Computed values

formula & symmetry & system & method & remark & result \\
\hline
RaSb$_2$O$_6$ & P-31m & - & r2SCAN+D4 & doubtful & hole mass (harmonic mean over directions) 1.855 m_e \\
ZrPdSi & Pnma & substitutional lithium on the silicon site (Li$_\text{Si}$), on 1 of 8 sublattice sites & optPBE-vdW & - & computed gap between filled and empty levels 0.000 eV \\